Calculated properties

At the TASK level, oxygen vacancy (V_O) close to the interface between amorphous HfO2 and amorphous InGaZn4O7 (z = 2.9 Å into a-InGaZn4O7 (z = 0 at interface 2), bonding neighbors: 1 Ga, 3 Zn) (remark: one site in one model; a metastable level in HSE06; the glass itself may hold the carrier; the same calculation in HSE06 missed its lab check) shows a transition level above valence band of amorphous InGaZn4O7 (+1/0) of 2.11 eV.